Calculated properties

crystal & space group & case & method & result \\
\hline
Y₈CN₃ & #166 & - & HSE06 & D(E) averaged from about 0.4 eV below to about 0.4 eV above EF 0.506 states/eV per atom \\
CaHf₂Ni₉ & #12 & - & r2SCAN+rVV10 & D(E) averaged from about 0.4 eV below to about 0.4 eV above EF 0.865 states/eV per atom; spin polarization near EF -26.66 %; maximum local spin moment 0.320 μB \\
HfCrAs & #157 & Mo_Cr defect, sublattice concentration 1/9 & HSE06 & D(E) averaged from about 0.4 eV below to about 0.4 eV above EF 0.405 states/eV per atom \\
Ti₂Nb₅Mo & #139 & W_Nb defect (14-fold site), sublattice concentration 1/20 & r2SCAN+SOC & D(E) averaged from about 0.4 eV below to about 0.4 eV above EF 1.355 states/eV per atom \\
Ti₂Sn₃S₆Se₄ & #2 & - & LDA & D(E) averaged from about 0.4 eV below to about 0.4 eV above EF 0.271 states/eV per atom \\
HfZrSnN & P-6m2 & - & MS1 & D(E) averaged from about 0.4 eV below to about 0.4 eV above EF 0.426 states/eV per atom \\
Hf₂AlSi₂ & #71 & V_Al (q = 0) defect, 30-site supercell & TM & D(E) averaged from about 0.4 eV below to about 0.4 eV above EF 0.351 states/eV per atom \\
Cr₂Hf₂C₃ & #2 & Mo_Cr defect, sublattice concentration 1/10 & HSE06 & D(E) averaged from about 0.4 eV below to about 0.4 eV above EF 0.391 states/eV per atom \\
TiNbMoGa & #99 & Ti_Nb (q = 0) defect, 32-site supercell & TASK & D(E) averaged from about 0.4 eV below to about 0.4 eV above EF 0.450 states/eV per atom \\
Sc4Ir2PdZn & R-3m & Ag substituting for Zn, 1 in 4 & HSE12s & D(E) averaged from about 0.4 eV below to about 0.4 eV above EF 0.413 states/eV per atom \\
AuAg₂ & #70 & - & HSE06 & D(E) averaged from about 0.4 eV below to about 0.4 eV above EF 0.244 states/eV per atom \\
TaW₃S₂Se₆ & #25 & Br_Se defect (site 1 of 3), sublattice concentration 1/12 & rVV10 & D(E) averaged from about 0.4 eV below to about 0.4 eV above EF 0.276 states/eV per atom \\
Pd₅InSe & #123 & - & SG4 & D(E) averaged from about 0.4 eV below to about 0.4 eV above EF 0.425 states/eV per atom \\
ordered Sc₇Hf₀.₅Ti₀.₅ & #38 & - & r2SCAN & D(E) averaged from about 0.4 eV below to about 0.4 eV above EF 1.551 states/eV per atom \\
Sc3HfC2Sb2 & P3m1 & Zr substituting for Sc (site 2 of 3), 1 in 12 & HSE06 & D(E) averaged from about 0.4 eV below to about 0.4 eV above EF 0.385 states/eV per atom \\
La₂Ni₂GeAs & #187 & In_Ge defect, sublattice concentration 1/4 & AM05 & D(E) averaged from about 0.4 eV below to about 0.4 eV above EF 0.777 states/eV per atom \\